DFT results

When the reaction O-Si(NCO)3* + H2O → O-Si(NCO)2(OH)* + HNCO (co-reactant's ligand exchange; following O-H* + Si(NCO)4 → O-Si(NCO)3* + HNCO; the grafted Si is bonded to one O of the surface) on hydroxylated α-cristobalite SiO2(101) (single silanols, 4.9 OH/nm²) (1.63 nm² supercell) is calculated with rev-vdW-DF2//r²SCAN+rVV10 (remark: r2SCAN+rVV10 missed its lab check on barriers), the E(TS) − E(adsorbed reactants) is 0.98 eV, the TS energy relative to isolated reactants is 0.27 eV and the reverse barrier from the adsorbed products is 1.00 eV.

When the etch step (*N)2(*NH)SiH + HF(g) + NH3(g) → (*N)2SiHF···*NH2 + NH3(g) (HF adding across the Si-N back bond (to *NH), with NH3 as the proton's relay) on β-Si3N4(0001) with 6.0 Si-H and 6.0 NH per nm² (1.50 nm² cell) is calculated with HSE06-D3(BJ)//r²SCAN+rVV10 (remark: r2SCAN+rVV10 missed its lab check on barriers), the E(TS) − E(adsorbed reactants) is 1.15 eV, the TS energy relative to isolated reactants is 0.04 eV, the reverse barrier from the adsorbed products is 0.16 eV and the overall activation barrier including desorption (largest uphill energy difference from any state to a later one) is 1.20 eV.

When the reaction B(C2H5)2* → BH(C2H5)* + C2H4(g) (β-hydride elimination; the group's β H atom goes to the B atom that bore the alkyl) at the two atoms of one dimer (Si-B(C2H5)2 and Si-H) on otherwise H-covered Si(001)-2×1 (2.36 nm² cell) is calculated with HSE06-D3(BJ)//r²SCAN+rVV10 (remark: not checked against measurements; a lower path may exist; no saddle was found), the E_a is 1.77 eV.

When the etch step (*Si)Ge(OH)3 + H2O(g) + H2O(g) → *SiH + Ge(OH)4(g) + H2O(g) (H2O breaking the last Ge-Si back bond, with a second H2O as the proton's relay; once the site has reacted with 2 H2O) on H-covered Si0.5Ge0.5(100) surface (2×1, 1 H on each dimer atom) (four-coordinate Ge site, Ge-O = 1.78/1.79/1.80 Å and Ge-Si = 2.39 Å in the initial state, 2.39 Å bond dissociates, 1.22 nm² periodic cell) is calculated with rev-vdW-DF2//r²SCAN+rVV10 (remark: r2SCAN+rVV10 missed its lab check on barriers; a lower path may exist; one random arrangement of the alloy), the E(TS) − E(adsorbed reactants) is 1.94 eV, the TS energy relative to isolated reactants is 0.88 eV and the overall activation barrier including desorption (largest uphill energy difference from any state to a later one) is 1.94 eV.